{"formula": "Sn3Ge8Si", "sg": "Cm", "case": "As replacing Ge (site 8 of 8), 1 in 24", "xc": "HSE", "calculated gap between filled and empty levels [eV]": 0.000}
{"formula": "GaCuSc", "sg": "Pnma", "xc": "GGA-PBEsol", "formation energy [eV per atom]": -0.6}
{"formula": "K2VBr6", "case": "(111) film, about 12 Å thick (on the ordered crystal's own axes), with Ag for the outermost K", "xc": "GGA-PBEsol", "magnetic moment [μB per atom]": 0.1}
{"formula": "W4TiCN4", "sg": "Amm2", "case": "neutral N vacancy (site 4 of 4), 50-atom cell", "xc": "r²SCAN", "density of states within about 0.4 eV of the Fermi level [states/eV per atom]": 0.371}
{"formula": "Ca2GeO4", "sg": "Fddd", "xc": "GGA-PBEsol", "electron effective mass [electron masses]": 0.42}
{"formula": "LaAgZn2", "sg": "Fm-3m", "case": "neutral La vacancy, 32-atom cell", "xc": "DFT-LDA", "density of states within about 0.4 eV of the Fermi level [states/eV per atom]": 0.560}
{"formula": "SnRhSr", "sg": "P4/nmm", "case": "neutral Rh vacancy, 24-atom cell, from the pure elements", "xc": "HSE", "remark": "doubtful: it includes the strain energy of another functional's geometry", "formation energy [eV]": 1.3}
{"formula": "CeRuSi3", "sg": "I4mm", "case": "(100) surface, 8.3 Å film", "xc": "HSE", "density of states within about 0.2 eV of the Fermi level [states/eV per atom]": 0.515}
{"formula": "Zn6Ag5Au", "sg": "C2/m", "xc": "GGA-PBEsol", "calculated band gap [eV]": 0.0}
{"formula": "Al3BNP3", "sg": "Cm", "case": "(010) facet, 3.5 Å film", "xc": "HSE", "ionization energy [eV]": 6.3}
{"formula": "Y3Sc2In2N7", "sg": "R3m", "case": "neutral H interstitial, 42-atom cell, from the pure elements", "xc": "r2SCAN+D3(BJ)", "formation energy [eV]": 1.2}
{"formula": "NiHf2GeSi", "sg": "C2/m", "case": "(010) facet, 7.7 Å film", "xc": "HISS", "remark": "doubtful: it includes the strain energy of another functional's geometry", "surface energy [J/m²]": 2.6}
{"formula": "Y2NiZnO6", "sg": "R-3", "case": "(11-20) surface, 5.4 Å film", "xc": "GGA-PBEsol", "electron affinity [eV]": 5.8}
{"formula": "Rb2TeAt6", "sg": "I4/m", "case": "(101) facet, 6.7 Å film", "xc": "r²SCAN", "electron affinity [eV]": 4.2}
{"formula": "trirutile Ta2NiO6", "case": "Sn replacing Ta, 1 in 8", "xc": "DFT-LDA", "remark": "doubtful: the moment doesn't fit the electron count, so bands are partly filled on this k-mesh", "net spin moment of the cell [μB]": 7.307, "largest spin moment on one atom [μB]": 1.566}
{"formula": "Cd3Hg2Se2Te3", "sg": "Cm", "xc": "r²SCAN", "remark": "doubtful: the gap is so narrow that the bands may be inverted", "electron effective mass [electron masses]": 0.03}